First-principles data

According to PBEsol, RuIr₃ in Pmmm, #47 has an electron-phonon resistivity at 300 K of 6 μΩ cm.